First-principles data

HSE06 hybrid DFT gives the FeIr3Zn2 (010) surface [#65] (d_slab = 6.3 Å) a vacuum work function of 4.91 eV.
HISS gives the Au5Ba (10-10) surface [#191] (d_slab = 16.0 Å) a vacuum work function of 4.30 eV.